DFT results

Within PET-OMAD-S (machine-learned potential), tetragonal CaMg5Y4 in #123 is found to have a volume per atom of 27.2 Å^3/atom.

Within r2SCAN+rVV10, beta′-TiNi2Al is found to have a volume per atom of 12.4 Å^3/atom.

Within PBEsol, tetragonal TaCo2Al5 in #139 is found to have a volume per atom of 13.5 Å^3/atom.

Within r2SCAN, rhombohedral InAu2SbBi2 in #160 is found to have a volume per atom of 27.2 Å^3/atom.